At the PBEsol level, AlB2N3 (space group I-4m2) (+0.8% biaxial strain in the (001) plane) shows a strain perpendicular to the (001) plane of -0.461 %.
At the PBEsol level, tetragonal AlBN2 (space group P-4m2) ((001) in-plane biaxial strain of +3%) shows a strain perpendicular to the (001) plane of -2.112 %.
At the PBEsol level, tetragonal YGaN2 (space group P-4m2) ((001) in-plane biaxial strain of -2%) shows a strain perpendicular to the (001) plane of 2.610 %.
At the PBEsol level, tetragonal NaZnAs (space group P4/nmm) ((001) in-plane biaxial strain of -1.5%) shows a strain perpendicular to the (001) plane of 0.951 %.
According to PBEsol, tetragonal GaB2N2P (space group I-4m2) ((001) in-plane biaxial strain of +1.2%) has a strain perpendicular to the (001) plane of -0.790 %.
According to PBEsol, sphalerite (ZnS) ((001) in-plane biaxial strain of +2%) (remark: doubtful) has a strain perpendicular to the (001) plane of -2.500 %.
At the PBEsol level, Li2CN2 (space group I4/mmm) (+1.5% biaxial strain in the (001) plane) shows a strain perpendicular to the (001) plane of -0.959 %.
At the PBEsol level, phi-AgIn2 (space group I4/mcm) ((001) in-plane biaxial strain of +1%) shows a strain perpendicular to the (001) plane of -0.787 %.
According to r2SCAN, tetragonal GeSi3 (space group P-4m2) ((001) in-plane biaxial strain of -0.8%) has a strain perpendicular to the (001) plane of 0.577 %.
At the PBEsol level, NbSiAs (space group P4/nmm) (-1% biaxial strain in the (001) plane) shows a strain perpendicular to the (001) plane of 0.517 %.
According to PBEsol, tetragonal Si2GeSn (space group P-4m2) ((001) in-plane biaxial strain of +2%) has a strain perpendicular to the (001) plane of -1.693 %.
At the PBEsol level, tetragonal LiBO2 (space group I-42d) ((001) in-plane biaxial strain of -0.75%) shows a strain perpendicular to the (001) plane of 0.862 %.
At the PBEsol level, NaAlSi (space group P4/nmm) (+2% biaxial strain in the (001) plane) shows a strain perpendicular to the (001) plane of -1.198 %.
According to PBEsol, alpha-BeSO4 ((001) in-plane biaxial strain of -2%) has a strain perpendicular to the (001) plane of 1.121 %.
According to r2SCAN, tetragonal Sn2GeSi (space group P-4m2) ((001) in-plane biaxial strain of +3.6%) has a strain perpendicular to the (001) plane of -3.005 %.
According to PBEsol, rutile GeO2 ((001) in-plane biaxial strain of -3.6%) has a strain perpendicular to the (001) plane of 2.635 %.